First-principles data

r²SCAN+rVV10 run on Mg3CdCl8 [R-3m] finished: in-plane (ab) electron effective mass = 0.44 mₑ, electron effective mass along c = 0.68 mₑ
r²SCAN+rVV10 run on Mg1 Sr2 Te3 [Pnma] finished: effective mass of electrons along the crystallographic b axis = 0.27 mₑ, electron effective mass along a = 0.47 mₑ, electron effective mass along c = 0.74 mₑ
r²SCAN+rVV10 run on C₅H₈N₄O [P2₁/c] finished: electron effective mass me* at 10° from the (001) normal = 6.8 mₑ, effective mass of electrons along the crystallographic b axis = 18 mₑ, electron mass 10° off the a-axis = 33 mₑ
r²SCAN+rVV10 run on C₆H₁₈SSi₂ [C2/c] finished: electron effective mass at 9° from the c axis = 0.55 mₑ, conduction-band effective mass normal to that direction = 0.59 mₑ
DFT (r2SCAN) run on H8 Hg2 Na1 Rb3 [P-3m1] finished: in-plane (ab) electron effective mass = 0.33 mₑ, electron effective mass along c = 2.8 mₑ
r²SCAN+rVV10 run on aluminium monosulfide [C2/m] finished: effective mass of electrons along the crystallographic b axis = 0.75 mₑ, electron effective mass me* at 5° from the (001) normal = 1.1 mₑ, electron mass 5° off the a-axis = 2.1 mₑ
DFT (r2SCAN) run on Ag1 Ba1 F6 Rh1 [P312] finished: in-plane (ab) electron effective mass = 6.1 mₑ, electron effective mass along c = 6.2 mₑ
r²SCAN+rVV10 run on Cl8 Cs6 Zn1 [R-3] finished: in-plane (ab) electron effective mass = 0.59 mₑ, electron effective mass along c = 0.55 mₑ
r²SCAN+rVV10 run on Ac2 K2 S6 U1 [C2/m] finished: electron effective mass along a = 5.8 mₑ, effective mass of electrons along the crystallographic b axis = 8.5 mₑ
r²SCAN+U run on Co4 O9 Ta2 [P-3c1] finished: in-plane (ab) electron effective mass = 11 mₑ, electron effective mass along c = 20 mₑ
r²SCAN+rVV10 run on Ag1 Cl8 Hg2 Rb3 [P-3m1] finished: in-plane (ab) electron effective mass = 0.39 mₑ, electron effective mass along c = 0.75 mₑ
r²SCAN+U+rVV10 run on Cl6 K1 Mn1 Tl2 [P-1] finished: effective electron mass at 23° to the [101] direction = 3.9 mₑ, effective electron mass at 15° to the [10−1] direction = 10 mₑ, me* at 4° from the (010) plane normal = 47 mₑ
r²SCAN+rVV10 run on C₆H₁₆In₂N₂Se₅ [C2/c] finished: electron effective mass along c = 0.33 mₑ, electron effective mass m* parallel to the reciprocal axis a* = 33 mₑ, effective mass of electrons along the crystallographic b axis = 36 mₑ
DFT (r2SCAN) run on C1 Lu1 Na2 O7 P1 [P2₁/m] finished: electron effective mass along a = 0.52 mₑ, effective mass of electrons along the crystallographic b axis = 0.58 mₑ, electron effective mass along c = 0.67 mₑ
r²SCAN+rVV10 run on AlPS4 [P-42c] finished: in-plane (ab) electron effective mass = 1.8 mₑ, electron effective mass along c = 0.83 mₑ
DFT (r2SCAN) run on Bi1 Na5 O14 P4 [P-1] finished: effective electron mass at 7° to the [101] direction = 1.1 mₑ, effective electron mass at 10° to the [10−1] direction = 1.9 mₑ, me* (⊥ ac) = 38 mₑ
r²SCAN+U run on AcFeHfO5 [C2/c] finished: effective mass of electrons in the [101] direction = 11 mₑ
r²SCAN+U run on Co1 O7 P2 Pd1 [C2] finished: electron effective mass me* at 26° from the (001) normal = 1.3 mₑ, effective mass of electrons along the crystallographic b axis = 2.2 mₑ
r²SCAN+rVV10 run on Na2AgSbCl6 [R3] finished: in-plane (ab) electron effective mass = 1.2 mₑ, electron effective mass along c = 0.65 mₑ
DFT (r2SCAN) run on Ba1 O11 P2 Ta2 [R-3m] finished: in-plane (ab) electron effective mass = 0.67 mₑ, electron effective mass along c = 11 mₑ
r²SCAN+rVV10 run on Br2 S1 Sc2 Se1 [Pmm2] finished: effective mass of electrons along the crystallographic b axis = 1.1 mₑ, electron effective mass along a = 1.4 mₑ, electron effective mass along c = 2.6 mₑ
r²SCAN+U run on Ba6 Co4 O15 Y2 [P2/c] finished: electron effective mass along a = 8.9 mₑ
DFT (r2SCAN) run on KTh2V3O12 [C2/c] finished: electron effective mass me* at 32° from the (001) normal = 9.2 mₑ, effective electron mass at 11° to the [10−1] direction = 19 mₑ, effective mass of electrons along the crystallographic b axis = 27 mₑ
r²SCAN+rVV10 run on KErSe2 [R-3m] finished: in-plane (ab) electron effective mass = 0.44 mₑ, electron effective mass along c = 0.71 mₑ
r²SCAN+rVV10 run on C₁₂H₁₂Br₂CdN₂O₂ [P-1] finished: electron mass 6° off the a-axis = 1.3 mₑ, effective electron mass at 16° to the [011] direction = 3.7 mₑ, me* at 23° from the (010) plane normal = 9.1 mₑ
r²SCAN+rVV10 run on Cl8 K2 Pb3 [C2/m] finished: effective mass of electrons along the crystallographic b axis = 0.40 mₑ, electron effective mass at 5° from the c axis = 0.69 mₑ, electron mass in a direction 5° away from the perpendicular to the b–c plane = 1.5 mₑ
r²SCAN+rVV10 run on Hg1 Mg1 Se4 Zn2 [I-42m] finished: in-plane (ab) electron effective mass = 0.14 mₑ, electron effective mass along c = 0.15 mₑ
r²SCAN+rVV10 run on K2LiTiAs2 [Ibam] finished: electron effective mass along c = 0.52 mₑ
DFT (r2SCAN) run on As1 Ca2 P1 Zn1 [P2₁/m] finished: effective mass of electrons along the crystallographic b axis = 0.19 mₑ, electron effective mass along c = 0.33 mₑ, electron effective mass m* parallel to the reciprocal axis a* = 2.6 mₑ
r²SCAN+U run on Al1 Mo1 O4 Zn1 [Cmcm] finished: electron effective mass along c = 0.35 mₑ, effective mass of electrons along the crystallographic b axis = 0.41 mₑ, electron effective mass along a = 0.44 mₑ
r²SCAN+U run on Br1 F4 Li1 U1 [C2/m] finished: electron effective mass along c = 38 mₑ
DFT (r2SCAN) run on Ba1 Cl1 O4 Tc1 [C2/m] finished: electron effective mass perpendicular to the ab plane = 3.7 mₑ, electron effective mass along a = 7.1 mₑ, effective mass of electrons along the crystallographic b axis = 9.6 mₑ